First-principles data

We ran GGA-PBEsol on Ba2CuS3 [P-6, #174] and found that its density is 3.549 g/cm³, its mean distance to the nearest neighbour is 2.466 Å, its lattice constant a is 7.095 Å, its lattice constant c is 4.662 Å and its mean distance from the S site to its first shell of neighbours is 2.177 Å. We ran GGA-PBE on Cd3PbS4 [Pm-3m] and found that its density of states within about 0.2 eV of the Fermi level is 0.136 states/eV per atom. When Mg4CuSe5 [I4/mmm, #139] (+0.75% equibiaxial strain in (001)) is calculated with GGA-PBEsol, the volume is 19.6 Å³ per atom. We ran GGA-PBEsol on Nb2MoO6 [P42/mnm, #136] and found that its computed band gap is 0.00 eV. We ran GFN1-xTB (tight binding) on ordered Ge0.25Si0.75C [P3m1, #156] (-0.5% equibiaxial strain in (0001)) and found that its energy relative to the unstrained cell is 0.855 meV/atom and its mean in-plane stress, positive in tension is -2.385 GPa. When ordered In0.75Ga0.25P [R3m, #160] is calculated with LAK, the hole mass (harmonic mean over directions) is 0.246 m_e. When GeSi2 [C2/m, #12] (under uniaxial strain of +3.6% in the [100] direction, other dimensions fixed) is calculated with GGA-PBEsol, the uniaxial stress, positive in tension is 5.880 GPa. When SnHfO3 [R-3] (-1.5% biaxial strain in the (0001) plane) is calculated with rev-vdW-DF2, the mean electron effective mass is 0.97 electron masses. We ran GGA-PBEsol on B6O [R-3m] (+1.6% uniaxial strain along [1-100]) and found that its static dielectric constant is 6.5. When Mo2NbCN2 [Pm] (-2.4% biaxial strain in the (001) plane) is calculated with GGA-PBE, the density of states within about 0.2 eV of the Fermi level is 0.385 states/eV per atom. We ran PW91 on a two-dimensional crystal of HgGeI4 and found that its electron affinity is 4.84 eV. We ran r²SCAN on K2NiCrF7 [Imma, #74] and found that its largest spin moment on one atom is 2.900 μB. When Li2TaNbO6 [R-3] (+4.5% uniaxial strain along [0001], other dimensions held) is calculated with GGA-PBE, the energy relative to the unstrained cell is 17.68 meV/atom and the uniaxial stress, positive in tension is 11.93 GPa. We ran MACE-MPA-0 (machine-learned potential) on KHgAs3O6 [R3, #146] and found that its formation energy is -1.27 eV per atom. We ran rev-vdW-DF2 on ZrNbMo2N4 [P2/m, #10] (-1.5% equibiaxial strain in (001)) and found that its computed band gap is 0.00 eV. When La3Re2O10 [C2/m] (-1.5% biaxial strain in the (001) plane) is calculated with GGA-PBE (remark: doubtful: the average over energy may be far from the value at the Fermi level itself, and can even change the other way), the density of states within about 0.4 eV of the Fermi level is 0.189 states/eV per atom. When NaTl [I41/amd, #141] is calculated with GGA-PBE (remark: doubtful: the k-mesh, or the interpolation on it, may be too coarse), the lattice constant a is 5.507 Å and the lattice constant c is 7.366 Å. We ran GGA-PBE on LiBSe2 [R3m] (remark: doubtful: the cell is unstable against strain in DFT) and found that its elastic constant C11 is 18.58 GPa, its elastic constant C12 is 108.1 GPa, its elastic constant C13 is 16.68 GPa, its elastic constant C33 is 85.55 GPa and its elastic constant C44 is 8.43 GPa. We ran MACE-MPA-0 (machine-learned potential) on Ca2TiPbO6 [P4/mmm] (remark: without LO-TO splitting) and found that its highest zone-center phonon frequency is 773 cm⁻¹. We ran GGA-PBE on Ru3WO8 [R-3] and found that its computed band gap is 0.00 eV. When TiVCSi [R3m, #160] (at a pressure of 6 GPa) is calculated with GGA-PBE, the density of states within about 0.2 eV of the Fermi level is 0.789 states/eV per atom and the mean Fermi velocity is 2.824 10⁵ m/s. Experimentally, EuTe (Fm-3m) has an ordered moment of 6.94 μB (NaCl type, for Eu, extrapolated to 0 K). When EuTe [Fm-3m] is calculated with WC, the mean Fermi velocity is 1.618 10⁵ m/s and the largest spin moment on one atom is 6.787 μB. When Sb2GaP3 [Imm2, #44] is calculated with GGA-PBEsol, the density is 5.295 g/cm³, the mean distance to the nearest neighbour is 2.498 Å, the lattice constant a is 3.881 Å, the lattice constant b is 15.84 Å and the mean distance from the Sb site to its 4 nearest neighbours is 2.690 Å. When B2NP [P3m1, #156] is calculated with LDA, the elastic Debye temperature is 1264 K. We ran MACE-MPA-0 (machine-learned potential) on In2ScAlO6 [P-6m2, #187] and found that its formation energy is -2.53 eV per atom. When GaAl3AsSb3 [Cm, #8] is calculated with GGA-PBEsol, the hole mass (harmonic mean over directions) is 0.127 m_e. In experiments on unstrained TiO2 (rutile, P42/mnm), the electronic permittivity is 7.3 (square of refractive index) and the refractive index is 2.903 (at 589 nm, higher of two principal indices). When rutile TiO2 [P42/mnm, #136] (uniaxial strain ε = -1.6% along [001]) is calculated with GGA-PBE, the mean electronic relative permittivity is 7.806 and the long-wavelength refractive index (mean over directions) is 2.794. When Y2O3 [C2/m, #12] (at a pressure of 2 GPa) is calculated with SevenNet-0 (machine-learned potential), the enthalpy relative to the R-3c structure is 12.11 meV/atom. We ran HSEsol on a two-dimensional crystal of Sc2Se2Te (both in-plane lattice constants changed by +2.4%) and found that its computed smallest direct gap is 2.385 eV. We ran LDA on B2 AuGd and found that its mean Fermi velocity is 4.205 10⁵ m/s and its largest spin moment on one atom is 6.755 μB. We ran r²SCAN on TaW3Mo2 [Amm2, #38] (under +4.5% shear between [100] and [001]) and found that its density of states within about 0.2 eV of the Fermi level is 0.406 states/eV per atom, its energy relative to the unstrained cell is 12.91 meV/atom and its shear stress is 5.621 GPa. When FeZn3Ni3Ge [P4mm, #99] (keeping the FeCo3Ni3Ge lattice) is calculated with GGA-PBEsol, the density of states within about 0.2 eV of the Fermi level is 0.716 states/eV per atom, the spin polarisation near the Fermi level is -31.05 % and the largest spin moment on one atom is 2.039 μB.